Compound  Case  Method  Remark  O 1s XPS binding energy shift (initial-state approximation) referenced to the mean of all O sites in the defect-free film [eV]  Initial-state O 1s core-level shift (CLS) from the same atom's binding energy in the pristine structure [eV]
InGaZnO4 quenched into the amorphous state at 3 K ps⁻¹  O atom (bonded to 3 In and 1 Zn; 3.86 Å from the defect) at interstitial H (charge -1; as H on metal; nearest metals Ga at 1.6 Å, Zn at 1.8 Å, Zn at 2.5 Å, Ga at 2.6 Å and Zn at 2.7 Å)  r2SCAN meta-GGA  not checked against measurements; a learned potential made the glass; usually not the lowest form at this charge; without the cell's charged background, about 0.2 eV higher per unit of positive charge; with the core hole its sign may differ  -0.10  -0.02